Bi substituting for Sb in Ni2Sn2Sb (P-1) (1 in 6) was studied in BEEF-vdW (remark: doubtful: it includes the strain energy of another functional's geometry), where its substitution energy equals 0.4 eV.
Within r2SCAN, a Se_N center (next to 1 Al, 4 Sc and 1 Y) in YSc2AlN4 (Cmmm) (1 in 16) is found to have a substitution energy of 2.9 eV.
S substituting for Sb (site 3 of 3) in Ga7AsSb6 (Imm2) (1 in 12) was studied in HSE06 (remark: doubtful), where its substitution energy equals 0.3 eV.
A Nb_W center in W2OF8 (C2/m) (1 in 6) was studied in rVV10, where its substitution energy equals -3.1 eV.
Within HSE06+D3(BJ), a Se_Te center in TeI4 (P-1) (1 in 6) (remark: doubtful: it includes the strain energy of another functional's geometry) is found to have a substitution energy of 1.0 eV.
Within PBEsol, a Pd_Pt center in MgIrPtZn (F-43m) (1 in 8) is found to have a substitution energy of 0.1 eV.
Within rMS-RPBEl, a Bi_Zr center in Ba2ZrTiO6 (P4mm) (1 in 4) (remark: doubtful: it includes the strain energy of another functional's geometry) is found to have a substitution energy of 8.4 eV.
Within r2SCAN, a N_O center in MgLa2NbO6 (R-3) (1 in 18) is found to have a substitution energy of 2.1 eV.